When an O atom (bonded to 3 Ga; 3.25 Å from the defect) at interstitial H (charge -1; as a hydroxyl; nearest metals Ga at 2.5 Å, Ga at 2.5 Å, Ga at 2.8 Å, Ga at 2.9 Å and Ga at 3.1 Å) in non-crystalline Ga2O3 is calculated with DFT-r2SCAN (remark: not checked against measurements; a learned potential made the glass; metals trap two of the electrons; without the cell's charged background, about 0.2 eV higher per unit of positive charge; with the core hole its sign may differ), the initial-state O 1s core-level binding energy shift relative to the O average in the defect-free film is -0.47 eV and the O 1s binding energy shift in the initial-state approximation, relative to the same atom without the defect is -0.13 eV.
We ran rev-vdW-DF2 with HSE06 band edges on interstitial Mn in Al2SbAs (P-4m2) (an ordered alloy, with the pure elements as reservoirs) (remark: a lower state may be missing; not checked against measurements) and found that its energy of defect formation with the Fermi level at the gap centre is 1.69 eV and its energetically most favorable charge state, Fermi level halfway between VBM and CBM is 1 e.
We ran detailed balance with unit sticking on RPBE//rev-vdW-DF2 on OCHCHCO on Rh(100) (remark: the same calculation in rev-vdW-DF2 missed its lab check on binding energies) and found that its base-10 logarithm of the desorption rate constant in s⁻¹ at 200 °C is 6.1, its base-10 logarithm of the desorption rate constant in s⁻¹ at 300 °C is 8.5 and its base-10 logarithm of the desorption rate constant in s⁻¹ at 400 °C is 10.1.
We ran PBEsol ΔSCF on r²SCAN+rVV10 geometries on a surface Al atom (bonded to 9 Al, and to Ta of the adsorbate; level with the adsorbate-free surface's top heavy atom) beside intact adsorbed TaCl5 on clean Al(111) (at a coverage of 0.91/nm²) (remark: its lab check passed, but had no case like this) and found that its binding energy of the Al 2p3/2 photoemission line (zero at the Fermi level, calibrated using one measured line) is 72.50 eV and its binding energy offset of the aluminum 2p3/2 photoemission peak from the substrate's own peak is -0.15 eV.
We ran HISS on As_Si-Sb_Si in diamond cubic Si (spin magnetic moments of 1 and 0 μB in charge states +1 and 0, respectively) (remark: it has rearranged away from the named sites; the pair isn't bound at some charges; this method missed its lab check) and found that its E(+/0) - E_VBM is 1.10 eV and its donor ionization energy (+/0) is 0.32 eV.
When an H atom (neighbours Ga at 1.54 Å (which has 3 O); nearest O at 2.57 and 2.80 Å) at an O vacancy holding one H (charge +1; as H on metal; the missing O was bonded to 1 In and 2 Ga; nearest metals Ga at 1.7 Å, In at 2.7 Å, Ga at 2.9 Å, Ga at 3.0 Å and Zn at 3.1 Å) in non-crystalline In–Ga–Zn oxide with [In]:[Ga]:[Zn] = 1:2:1 is calculated with LAK on r²SCAN geometries (remark: such values missed their lab check, which had only other elements; a learned potential made the glass), the ²H QCC (C_Q) is 0.086 MHz and the EFG asymmetry parameter η is 0.03.
We ran DD-r²SCAN on Ba_Hf-V_O in monoclinic HfO2 (at the O site with 3 Hf neighbors (average distance 2.08 Å), spin moment 0 μB in the +2 charge state and 1 μB in the +1 charge state) (remark: one charge is never the lowest (negative U); one vibration describes it poorly; such values missed their lab check) and found that its energy of the effective phonon mode at charge +2, 1D configuration coordinate for the +2/+1 transition is 56 meV, its Huang–Rhys factor for lattice relaxation after the charge-state change +2 → +1, evaluated in charge state +1 is 140 and its energy of the effective phonon mode at charge +1, 1D configuration coordinate for the +2/+1 transition is 30 meV.
We ran DFT-r2SCAN on a single H substituting for one O in amorphous In–Si oxide of composition In:Si = 14:1 (two H–In bonds (1.82 Å, 2.21 Å), first O neighbour of H at 2.65 Å, defect in the -1 charge state) (remark: a learned potential made the glass; this method's wavenumbers just missed their lab check) and found that its top harmonic frequency among the H vibrations is 1400 cm-1 and its Bader charge of H is -0.48 e.
We ran r²SCAN molecular dynamics on one impact of a neutral 15 eV Ar atom on clean β-Si3N4 (0001) surface after reconstruction (incident normally, aim point 0.1 Å from the uppermost atom, N, path passing top-level N at 0.10 Å and Si 0.6 Å below the top at 1.47 Å, slab at 0 K, at the instant the projectile feels the largest force) (remark: one trajectory, not a mean) and found that its F_projectile is 15.3 eV/Å, its nearest-neighbour projectile–N separation dNN is 1.82 angstrom, its signed depth of the projectile from the uppermost host atom (positive downward) is -1.46 angstrom and its kinetic energy carried by the projectile is 6.12 eV.
When solid Ga(hfac)(Me)2 (hypothetical molecular solid isotypic with the indium analogue, ordered approximant of a disordered crystal, I41/a, Z(primitive) = 8) is calculated with rev-vdW-DF2 (remark: this method missed its lab check on differences between like compounds), the ZPE(gas) − ZPE(crystal) is -2.8 kJ/mol.
We ran r²SCAN+rVV10 on yttrium-doped HfO2, monoclinic P21/c polymorph, 6.25% cation-site substitution, 1.56% of O sites vacant as compensation (Hf30Y2O63 SQS supercell, one configuration, matched to the polar phase's (001) plane at -3% biaxial strain, own lowest-energy orientation) (remark: not checked against measurements) and found that its energy relative to the polar orthorhombic Pca2_1 film is -22.7 meV per formula unit.
When Cl atom loss from gaseous MoCl5(NiPr2) to form MoCl4(NiPr2) is calculated with B2GP-PLYP-D3(BJ)//ωB97X-D3(BJ) (remark: not checked against measurements; spin-contaminated), the bond cleavage energy at 0 K is 0.95 eV.
When the fourth intermediate in the aqueous cleavage of the Si-O bond of Si(NH2)2(OH)-OSiH3 (a cluster model of silicon oxynitride) by H3PO4 with H3O⁺ (3 further explicit waters, etchant at 1 mol/L, its parts already together, associative path; at this point: adduct) is calculated with B3LYP-D4/C-PCM, the Si(central)–O(leaving) bond length is 1.630 angstrom.
We ran rev-vdW-DF2 on r²SCAN+rVV10 geometries on the reaction Si-OH + HBr → Si-Br + H2O of one molecule with one Si-OH bond in a-SiO2 with OH:Si = 1:6 (Si36O75H6 cell) (scissile bond 1.62 Å, one site picked for a low-lying TS, Si reaction center bound to 4 O, departing O bound to 1 H and 1 Si at 124° from the scissile bond) (remark: not checked against measurements; the glass is a bond-switching model) and found that its energy of the pre-reaction complex relative to the gas-phase molecule and the bare glass is 0.06 eV.
We ran rev-vdW-DF2//r²SCAN+rVV10 on the reaction O(g) → O(surface) on H-terminated Ge(111) (one H per top Ge) with 21.7 O per nm² adsorbed (A = 1.25 nm² per surface cell) (remark: r2SCAN+rVV10 missed its lab check on metals; a rebuilt layer, which a real surface needn't reach) and found that its cumulative average reaction energy up to this coverage, starting from zero is -5.59 eV.
When Ag_Ge in orthorhombic GeSe is calculated with DD-RSH-CAM (remark: may be too deep; less sure for a partly filled d or f shell; this method missed its lab check), the acceptor ionization energy (0/−) is 0.15 eV and the E_CBM - E(0/−) is 1.15 eV.
We ran harmonic transition-state theory on RPBE//rev-vdW-DF2 on the elementary step RuO4* → RuO3* + O* on CO-covered Ru(0001) with 5.9 preadsorbed CO per nm² (lateral cell area: 1.02 nm²) (remark: an adsorbed state may be short-lived; it may split as it lands; may be too fast, as any rise to the separated fragments isn't counted) and found that its lg(k_fwd/s⁻¹) at 200 °C is 12.8, its lg(k_fwd/s⁻¹) at 300 °C is 12.8 and its lg(k_fwd/s⁻¹) at 400 °C is 12.8.
When the reaction H2S(g) → SH* + H* (dissociative adsorption; SH goes to the Ga atom and H to the As atom) at two bonded surface atoms (bare Ga and bare As) on clean GaAs (110) facet (lateral cell area of 1.35 nm²) is calculated with r²SCAN+rVV10, the Bader charge of the reacting As atom at the transition state is -0.61 e, the Bader charge of the reacting Ga atom at the transition state is 0.84 e, the Bader charge of the reacting S atom at the transition state is -0.34 e and the Bader charge of the reacting H atom at the transition state is 0.08 e.
When Ge_Al-Y_Al in corundum (Al2O3) (charge 0, spin 1/2, about C3 symmetry, nucleus: Al with 6 O at 1.83 to 2.00 Å, 3.6 Å from the atom with the most spin, mean of 3 alike) is calculated with DFT-HSE06 (remark: this charge is never the stable one; the isotropic part lacks core polarization), the smallest-magnitude principal component of A(²⁷Al) is 6.84 MHz, the intermediate-magnitude principal component of A(²⁷Al) is 7.23 MHz and the largest-magnitude principal value of the ²⁷Al hyperfine tensor is 9.20 MHz.
We ran rev-vdW-DF2 on the band of the bend of OH bonded to Si (the higher in wavenumber of 2 such; one mode per cell) at the reacting site after the step O-SiH2I* + H2O → O-SiH2(OH)* + HI (earlier: SiH2I2 binds at O-H and loses I as HI) on α-cristobalite SiO2(101) surface with 4.9 single silanol groups per nm² (A_cell = 1.6 nm²) (remark: not checked against measurements; the product may have lower forms) and found that its infrared intensity per cell for polarization perpendicular to the surface is 1.9 km/mol.
When F on O's site next to a vacancy of Y in cubic Y2O3 (Ia-3) (charge -1, spin 1/2, on the Y site with 6 O at a mean 2.28 Å, about C1 symmetry, nucleus: O with 4 Y at 2.27 to 2.37 Å, 2.76 Å from the atom with the most spin) is calculated with PBEsol on HSE06 geometries (remark: this charge is never the stable one), the ¹⁷O hyperfine coupling (Axx + Ayy + Azz)/3 is -4.57 MHz, the ¹⁷O anisotropic HFCC A_aniso (A∥ = A_iso + 2A_aniso) is -12.7 MHz, the quadrupolar coupling constant χ of oxygen-17 is -0.95 MHz and the spin density integrated over the atom's Voronoi cell is 0.082 electrons.
When Li_Al-Sc_Al in w-AlN (charge 0, spin 1, about Cs symmetry, nucleus: Li with 4 N at 1.91 to 2.16 Å, part of the defect, 2.15 Å from the atom with the most spin) is calculated with DFT-HSE06, the p-orbital spin population in the atom's PAW sphere is 0.008 electrons.
We ran DFT-HSE06 on Cu interstitial near the amorphous HfO2/amorphous InGaZn4O7 interface (1.7 Å past interface 2 into the amorphous InGaZn4O7, for q = +3 bound to 4 O, for q = +1 bound to 3 O + 2 Zn) (remark: one site in one model; one charge is only metastable; the glass itself may hold the carrier; includes a wider rearrangement of the stack; the defect moves or rebonds away from this site; its depth differs with its charge; includes rebonding) and found that its Franck–Condon (vertical) transition level from charge +1 to +2, above Ev of a-InGaZn4O7 is 1.12 eV, its structural relaxation energy after vertical charging, q = +1 to q = +2 is 1.43 eV and its ΔQ = (Σ mi ΔR_i²)^½ between charge states +2 and +1 is 28.5 amu^½ Å.
We ran HSE06 on r²SCAN+rVV10 geometries on t-phase HfO2 (space group P42/nmc) with 3.12 cation% Mg and 6.25 cation% Ta (cell and ions relaxed to zero stress, single Hf29Ta2MgO64 SQS cell) (remark: the same calculation in r2SCAN+rVV10 missed its lab check) and found that its energy above the polar orthorhombic phase (Pca2_1) is 64.4 meV per formula unit.
When the reaction Co* + 2 Cl* + H(Me2amd)(g) → CoCl(Me2amd)(g) + HCl(g) (Me2amd = N,N'-dimethylacetamidinate) at the added Co atom (originally bonded to 4 Cl) on CoCl2(10-14) with a single extra CoCl2 formula unit (A = 1.49 nm² per surface cell) is calculated with RPBE//r²SCAN+rVV10 (remark: r2SCAN+rVV10 missed its lab check on which materials etch; its electronic state is in doubt), the overall reaction energy per atom removed is 0.57 eV.
We ran PBE0-D3(BJ)/SMD//B3LYP-D4 on aqueous Al-N scission with OH⁻ as the etching species (Al(OH)2(H2O)-NH2 cluster for AlN) (1 M etchant, +3 explicit H2O, hydrolytic cleavage) (remark: this method missed its lab check; the change with temperature is unreliable; the metal has fewer neighbors than in many solids, so may react far more easily than its film; the metal may hold too few waters; ωB97M-V's barriers on metals are below measured ones) and found that its log10 of the per-bond transition state theory rate in s⁻¹ at 80 °C in 1 M etchant is 12.2.
When the gas-phase dissociative ionization e⁻ + CrCpF → CrCp + F⁺ + 2 e⁻ is calculated with B2GP-PLYP-D3(BJ)//ωB97X-D3(BJ) (remark: not checked against measurements), the thermodynamic threshold energy at 0 K is 22.97 eV.
We ran optB86b-vdW on r²SCAN geometries on vacancy-mediated In diffusion in molybdenum carbide Mo2C (Pbcn) (Mo-site substitution plus Mo vacancy, a < c < b cell convention) (remark: not checked against measurements; activation energies built on it missed their lab check) and found that its activation energy for migration in three dimensions is 3.20 eV and its highest saddle-point energy for solute jumps, relative to the most stable solute–vacancy pair is 1.03 eV.
We ran harmonic transition-state theory on r²SCAN+rVV10//rev-vdW-DF2 on the reaction Cu(P(CH3)3)(Cp)* → Cu(cyclo[CCHCHCHCH])(P(CH3)3)* + H* on Al-terminated θ-CuAl2(001) precovered with 21.9 Cu per nm² (1.83 nm² cell) (remark: the same calculation in rev-vdW-DF2 missed its lab check on clean surfaces' barriers; the layer has a lower arrangement that the search missed; the surface itself rearranges; the layer is metastable; may be too fast, as any rise to the separated fragments isn't counted) and found that its log10 of the fraction of gas-phase collisions with the surface that lead to reaction at 300 °C is 0.0.
When an In atom (neighbours O at 2.09, 2.12, 2.15, 2.21 and 2.28 Å; nearest metal Zn at 3.25 Å; 2.61 Å from the defect) at interstitial H (charge +1; as a hydroxyl; nearest metals In at 2.6 Å, In at 2.6 Å, In at 2.6 Å, In at 2.7 Å and Zn at 2.8 Å) in amorphous In-Zn oxide (In:Zn = 2:1) is calculated with LAK on r²SCAN geometries (remark: such values missed their lab check, which had only other elements; a learned potential made the glass; includes a lasting rearrangement of the glass), the quadrupole coupling constant C_Q of ¹¹⁵In is 141 MHz and the EFG asymmetry parameter η is 0.49.
When Hf(CH3O)4 + SiH3N(CH3)2 → Hf(N(CH3)2)(CH3O)3 + SiH3OCH3 (ligand exchange, gas phase) is calculated with transition-state theory with Eckart tunneling on r²SCAN-D4//ωB97X-D3(BJ) (remark: not checked against measurements; part of the path wasn't followed, so the barrier may be higher), the decadic logarithm of the reaction rate constant in cm³ per molecule per second at 100 °C in the high-pressure limit is -18.6, the decadic logarithm of the reaction rate constant in cm³ per molecule per second at 200 °C in the high-pressure limit is -17.9, the decadic logarithm of the reaction rate constant in cm³ per molecule per second at 300 °C in the high-pressure limit is -17.3 and the decadic logarithm of the reaction rate constant in cm³ per molecule per second at 400 °C in the high-pressure limit is -16.9.
When Al(CH3)2Cl adsorbed on Al-terminated D023-ZrAl3(110) is calculated with optB88-vdW//rev-vdW-DF2 (remark: the same calculation in rev-vdW-DF2 missed its lab check on binding energies; some starts fell apart, so it may be short-lived), the adsorption Gibbs free energy ΔG_ads(T, p) at T = 200 °C and p = 10 Pa, harmonic approximation is -0.05 eV, the adsorption Gibbs free energy ΔG_ads(T, p) at T = 300 °C and p = 10 Pa, harmonic approximation is 0.22 eV and the adsorption Gibbs free energy ΔG_ads(T, p) at T = 400 °C and p = 10 Pa, harmonic approximation is 0.50 eV.